HSE06 gives the (001) face of Au5Pd4Sc [P-1] (6.1 Å film) (remark: doubtful: it includes the strain energy of another functional's geometry) a surface energy per unit area of 1.21 J m⁻².

SevenNet-l3i5 (machine-learned potential) predicts that the (11-20) face of AgAu2Zn [R-3m] (5.8 Å film) has a surface energy per unit area of 0.83 J m⁻².

r2SCAN gives the (010) face of CFSr [C2/m] (6.1 Å film) a surface energy per unit area of 0.73 J m⁻².

PBEsol gives the (010) face of Co2NiSi2Ti [P2_1/m] (3.6 Å film) a surface energy per unit area of 2.38 J m⁻².

MS-PBEl predicts that the (10-10) face of PRhTi [P-62m] (10.8 Å film) (remark: doubtful: it includes the strain energy of another functional's geometry) has a surface energy per unit area of 2.34 J m⁻².

HISS predicts that the (100) face of Au2Ga2Y [P4/nmm] (4.3 Å film) (remark: doubtful: it includes the strain energy of another functional's geometry) has a surface energy per unit area of 1.10 J m⁻².

PBEsol predicts that the (10-10) face of MgNiSc [P-62m] (12.1 Å film) has a surface energy per unit area of 1.28 J m⁻².

r2SCAN predicts that the (110) face of BaCaSr4 [P4/mmm] (13.3 Å film) (remark: doubtful: the cells may differ in a second way, such as a distortion that only some of them made, so their differences needn't come from the stated change) has a surface energy per unit area of 0.38 J m⁻².

PBEsol gives the (110) face of CrPd8 [I4/mmm] (11.6 Å film) (remark: not the ground state) a surface energy per unit area of 1.83 J m⁻².

EAM (force field) gives the (110) surface of CoPt5Ni4 [P4/mmm] (5.7 Å film) a surface energy per unit area of 2.49 J m⁻².

r2SCAN gives the (10-10) face of BaGaPd2 [P6_3/mmc] (11.4 Å film) a surface energy per unit area of 1.12 J m⁻².

PBEsol gives the (100) face of As2BaNiZn [I-4m2] (8.2 Å film) a surface energy per unit area of 0.71 J m⁻².

PBEsol predicts that the (110) surface of MgSc2Hf [P4/mmm] (9.0 Å film) has a surface energy per unit area of 1.31 J m⁻².

PBEsol predicts that the (100) face of AgMoZr6 [C2/m] (11.6 Å film) has a surface energy per unit area of 1.72 J m⁻².

HSE06 gives the (100) surface of YPd2Ga [Pnma] (3.6 Å film) (remark: doubtful: it includes the strain energy of another functional's geometry) a surface energy per unit area of 1.34 J m⁻².

PBEsol predicts that the (11-20) face of Co3PtRh [R3m] (5.2 Å film) has a surface energy per unit area of 2.49 J m⁻².

r2SCAN predicts that the (001) face of Ir2SiZr [Cmcm] (10.3 Å film) has a surface energy per unit area of 2.92 J m⁻².

PBEsol gives the (110) face of N5Nb4 [I4/m] (19.3 Å film) a surface energy per unit area of 2.47 J m⁻².

LDA gives the (101) surface of Ir4CoAl5 [P4/mmm] (11.6 Å film) (remark: doubtful: it includes the strain energy of another functional's geometry) a surface energy per unit area of 3.41 J m⁻².

r2SCAN+SOC predicts that the (11-20) surface of Y2PtTe [R-3m] (10.2 Å film) (remark: doubtful: it includes the strain energy of another functional's geometry) has a surface energy per unit area of 1.02 J m⁻².

PBEsol predicts that the (11-20) surface of Sr2NiCu3Si2 [P3m1] (4.1 Å film) has a surface energy per unit area of 1.19 J m⁻².

PBEsol gives the (100) face of BrCl6Cs2Cu [I4/mmm] (11.2 Å film) a surface energy per unit area of 0.12 J m⁻².

PET-OMat-S (machine-learned potential) gives the (11-20) surface of PtAu3 [R-3m] (7.1 Å film) a surface energy per unit area of 1.13 J m⁻².

r2SCAN gives the (11-20) surface of YZrHCl [R3m] (3.5 Å film) (remark: doubtful: it includes the strain energy of another functional's geometry) a surface energy per unit area of 1.01 J m⁻².

BEEF-vdW predicts that the (100) face of LaOPZn [P4/nmm] (8.0 Å film) (remark: doubtful: it includes the strain energy of another functional's geometry) has a surface energy per unit area of 0.90 J m⁻².

LDA gives the (11-20) surface of BaZn2Sb2 [P-3m1] (9.1 Å film) (remark: doubtful: it includes the strain energy of another functional's geometry) a surface energy per unit area of 0.51 J m⁻².

PET-OMat-S (machine-learned potential) predicts that the (010) surface of CrIrNi [P21/m] (8.3 Å film) has a surface energy per unit area of 2.44 J m⁻².

PET-MAD-S 1.6 (machine-learned potential) gives the (110) surface of Rh3Cu7 [C2/m] (3.5 Å film) a surface energy per unit area of 2.11 J m⁻².

r2SCAN predicts that the (10-10) face of 2H-cuprous aluminate (9.9 Å film) has a surface energy per unit area of 1.15 J m⁻².

HSE06 gives the (110) face of Pd3Te2 [Cmcm] (14.8 Å film) (remark: doubtful: it includes the strain energy of another functional's geometry) a surface energy per unit area of 0.63 J m⁻².

LDA gives the (100) surface of TaW5 [C2/m] (19.0 Å film) (remark: doubtful: it includes the strain energy of another functional's geometry) a surface energy per unit area of 4.67 J m⁻².

SOGGA gives the (100) face of FO3ScSr2 [P4/nmm] (10.1 Å film) (remark: doubtful: it includes the strain energy of another functional's geometry) a surface energy per unit area of 0.81 J m⁻².